crystal & space group & case & functional & remark & result \\
\hline
amorphous In-Ga-Zn oxide (In:Ga:Zn = 4:2:3) & - & In atom (bonded to 5 O; 3.76 Å from the defect) at an O vacancy holding two H (charge +2; as one H on metal and a hydroxyl; the missing O was bonded to 4 In; nearest metals In at 2.1 Å, In at 2.3 Å, In at 2.6 Å, In at 2.6 Å and In at 3.3 Å) & HSE06 on r²SCAN geometries & such values missed their lab check, which had only other elements; a learned potential made the glass & ¹¹⁵In NMR quadrupolar coupling parameter C_Q -272 MHz \\
amorphous InGaZnO₄ & - & O atom (neighbours Ga at 1.82 Å (which has 4 O), Ga at 1.86 Å (4 O), In at 2.23 Å (6 O); 2.54 Å from the defect) at an O vacancy holding one H (charge +1; as H on metal; the missing O was bonded to 1 In, 1 Ga and 2 Zn; nearest metals Ga at 2.0 Å, Zn at 2.2 Å, Zn at 2.4 Å, In at 3.0 Å and Ga at 3.1 Å) & DFT (r2SCAN) & not checked against measurements; a learned potential made the glass; without the cell's charged background, about 0.2 eV higher per unit of positive charge; with the core hole its sign may differ & initial-state O 1s core-level shift (CLS) from the mean O binding energy in the defect-free film 0.38 eV; initial-state O 1s core-level shift (CLS) from the same atom's binding energy in the pristine structure 0.66 eV \\
H-terminated Si(001)-(2×1) except at the reaction site & - & reaction PH3(g) → PH2* + H* (dissociative adsorption; PH2 goes to the Si atom and H to the Ge atom) at the two atoms of one dimer (bare Si and bare Ge), 2.36 nm² cell & rev-vdW-DF2//r²SCAN+rVV10 & r2SCAN+rVV10 missed its lab check on barriers & Ea from the adsorbed state 0.73 eV; ETS relative to separated reactants -0.33 eV; energy barrier of the reverse step 1.50 eV \\
monoclinic (P21/c) HfO2 with La on 12.5% of the cation sites and Nb on 12.5% of the cation sites & - & stress-free, one quasi-random Hf24La4Nb4O64 cell & DFT (PBEsol) & not checked against measurements & shortest pseudocubic lattice parameter 5.157 angstrom; intermediate-length cell edge in the pseudocubic setting 5.246 angstrom; maximum pseudocubic lattice parameter 5.316 angstrom \\
SiH3(NiPr2) adsorbed on dried amorphous SiO2, with strained, exposed Si and 1.4 free OH per nm² & - & coverage 0.69 per nm², intact & rev-vdW-DF2//r²SCAN+rVV10 & the same calculation in r2SCAN+rVV10 missed its lab check; one small patch, and a learned potential made the glass; the surface is metastable, as it has a lower form; at best metastable, as a reacted form is lower in r2SCAN+rVV10 & adsorption energy (negative if bound) -1.39 eV \\
gas-phase dissociation SiF2(NEtMe) → SiF2 + NEtMe & - & - & B2GP-PLYP-D3(BJ)//ωB97X-D3(BJ) & not checked against measurements & energy required to break the bond at T = 0 K 2.08 eV \\
loss of F⁻ from AlF₃(C₂H₄) on gas-phase electron attachment to leave neutral AlF₂(C₂H₄) & - & - & CCSD(T)//ωB97X-D3(BJ) & not checked against measurements & thermochemical threshold at 0 K 3.02 eV \\
gaseous RhCl2 & - & - & ωB97X-D3(BJ) & - & net dipole moment 0.04 D \\
rutile-phase TiO₂ doped substitutionally with 1 Al in place of Ti and interstitially with 1 H per 8 formula units & - & lowest arrangement found, (110) film at +2% biaxial strain, space group P1, the ideal rutile cell's axes a ≤ b, single domain at 0 K and fixed strain & r²SCAN+rVV10 with PBEsol's Born charges and ε∞ & this method missed its lab check; the cell is polar, so this may be a frozen ferroelectric's response; undoped rutile TiO2 comes out much too soft & avg. static dielectric constant κ 241; out-of-plane static dielectric constant 104; total (electronic + ionic) dielectric constant along a 113; static relative permittivity along the b axis 116; static permittivity parallel to the c axis 493 \\
cluster of 4 Ru atoms on a single layer of 1T-HfS₂ & - & unreacted with the surface & r²SCAN+rVV10 & this method missed its lab check; rests on an intact structure that is metastable against reacting with the surface; the flat form isn't level & energy of the heaped or upright form less the flat-lying form 2.27 eV \\
monoclinic HfO2 & P21/c & Ru on Hf's site, charge +2, spin 1, about C1 symmetry, nucleus: Hf with 7 O at 2.03 to 2.23 Å, 3.43 Å from the atom with the most spin & hybrid DFT (HSE06) & hardly checked against measurements for such a metal; the isotropic part lacks core polarization & smallest-magnitude principal value of the ¹⁷⁷Hf hyperfine tensor 4.86 MHz; ¹⁷⁷Hf principal hyperfine coupling constant (middle by magnitude) 5.11 MHz; ¹⁷⁷Hf A-tensor eigenvalue of largest magnitude 7.63 MHz \\
Hf(MeCp)2Me(OMe) adsorbed on β-Si3N4(0001) with 6.0 NH2 and 6.0 NH per nm² & - & coverage 0.67 per nm², intact & ωB97M-V//r²SCAN+rVV10 & not checked against measurements & adsorption energy (negative if bound) -0.90 eV \\
shorted FeCAP made of (001)-oriented Pca21 Hf₀.₅Zr₀.₅O₂ and Mo(110) electrodes & - & 8 cation planes thick, ordered alloy, bcc Mo strained to fit the film, abrupt single-domain model, polarization counted from cubic fluorite, with 1/2 F added for each outermost cation at its top interface, at the top electrode & TASK on r²SCAN+rVV10 geometries & the same calculation in r2SCAN+rVV10 missed its lab check; includes any change in the interface's bonding & switching-induced shift of the electron injection barrier (P away from minus toward the electrode) -0.39 eV \\
initially bare W(110), after adsorbing 14.2 O per nm² & - & reaction 1/2 O2(g) → O(surface), 0.85 nm² cell & r²SCAN+rVV10 & this method missed its lab check & average ΔE of reaction over the coverage range from zero to the present coverage -4.24 eV; interval-averaged reaction energy (coverage from 10.6/nm² to the current coverage) -3.78 eV \\
AlN & P63mc & wurtzite structure, in tension along [0001], other stresses relaxed & DFT (PBEsol) & not checked against measurements & engineering strain corresponding to the ideal tensile strength 16.4 % \\
loss of one Cl atom from adsorbed AlH(CH₃)Cl to the Al/Ni-terminated NiAl(110) surface, leaving AlH(CH₃)* and Cl* & - & - & harmonic transition-state theory on rev-vdW-DF2 & this method missed its lab check on barriers & log₁₀ of the forward rate constant kf (s⁻¹) at 200 °C 7.0; log₁₀ of the forward rate constant kf (s⁻¹) at 300 °C 8.1; log₁₀ of the forward rate constant kf (s⁻¹) at 400 °C 8.8; log10 kb (s⁻¹ per site, unit coverages) at 300 °C 11.3; log₁₀ of the surface reaction probability per collision from the gas phase at 300 °C 0.0 \\
monoclinic ordered Sc₀.₁₂₅Al₀.₈₇₅N & Cm & Hf-for-Al substitution (Hf_{Al}), an ordered alloy, on the 2a site with 4 N neighbours at a mean 1.91 Å & hybrid DFT (HSE06) & - & nearest-neighbour distance dNN of Hf (neighbour: N), charge +1 2.03 angstrom; off-center displacement of Hf (charge state +1) 0.05 angstrom; nearest-neighbour distance dNN of Hf (neighbour: N), charge 0 2.06 angstrom; off-center displacement of Hf (charge state 0) 0.19 angstrom; nearest-neighbour distance dNN of Hf (neighbour: N), charge -1 2.07 angstrom; off-center displacement of Hf (charge state -1) 0.31 angstrom \\
amorphous phase of In-Ga-Zn-O with 2:1:1 cation stoichiometry & - & Ga atom (neighbours O at 1.79, 1.85, 1.86 and 1.99 Å; nearest metal Zn at 2.88 Å; 2.07 Å from the defect) at an O vacancy (charge +2; the missing O was bonded to 1 In, 1 Ga and 1 Zn; nearest metals Ga at 2.1 Å, Zn at 2.1 Å, In at 2.3 Å, In at 3.7 Å and In at 3.8 Å) & HSE06 on r²SCAN geometries & such values missed their lab check; a learned potential made the glass & ⁷¹Ga quadrupole coupling constant (C_Q) 39.5 MHz; EFG asymmetry parameter η 0.42 \\
elementary step C₂H₅* + O* → C₂H₄* + OH* on Ir(211) & - & - & rev-vdW-DF2 & - & C-H bond length in the transition state (breaking bond) 1.36 angstrom; H–O distance in the transition state, forming bond 1.42 angstrom; magnitude of the imaginary vibrational wavenumber at the saddle point, slab kept rigid 1387 cm-1; Bader charge on the adsorbate in the transition state (net) -0.61 e; ZPE(TS) − ZPE(reactant state) -0.14 eV \\
reaction TaCl₅(C₂H₄)(g) + e⁻ → TaCl₅(g) + C₂H₄⁺(g) + 2e⁻ & - & - & B2GP-PLYP-D3(BJ)//ωB97X-D3(BJ) & not checked against measurements & thermochemical threshold at 0 K 10.63 eV \\
Cp(ads) → cyclo[CCHCHCHCH](ads) + H(ads) on RhAl(110) (Al/Rh termination) & - & - & rev-vdW-DF2 & not checked against measurements & energy change of the surface reaction, each species adsorbed on its own 0.45 eV \\
CH₃CNC* → CH₃C* + CN* reaction on nickel-terminated δ-Ni₂Si(100) (axes b < a < c) & - & - & harmonic transition-state theory on r²SCAN+rVV10//rev-vdW-DF2 & the same calculation in rev-vdW-DF2 missed its lab check on barriers & log₁₀ of the forward rate constant kf (s⁻¹) at 200 °C 5.8; log₁₀ of the forward rate constant kf (s⁻¹) at 300 °C 7.1; log₁₀ of the forward rate constant kf (s⁻¹) at 400 °C 8.1; log10 kb (s⁻¹ per site, unit coverages) at 300 °C 1.6 \\
one Cu atom on free-standing pristine monolayer 1H-WSe2, at 6% biaxial tension & - & where it lands, in a periodic sheet of 81 atoms & r²SCAN+rVV10 & the spin state depends on the k-mesh & HOMO level, with the atom-side vacuum level as zero -4.49 eV; E_LUMO vs. vacuum level on the side with the atom -4.39 eV \\
diamond (C) & - & single vacancy (Vac_{C}), net spin 2 μB at charge 0 and 3 μB at charge -1, in a metastable form at charge 0 & DD-r²SCAN & - & configuration coordinate displacement ΔQ for the 0/-1 transition 0.39 amu^½ Å; maximum ionic displacement between the 0 and -1 charge states 0.05 angstrom \\